Calculated properties

crystal	symmetry	method	result
Co3IrGa4	Im-3m, #229	DFT (PBEsol)	formation enthalpy -0.3 eV per atom
Ga3Mo2Se7	P-6	MPB, on r2SCAN+rVV10 with the gap of HSE06	minimum pitch between two waveguides at 1550 nm 1094 nm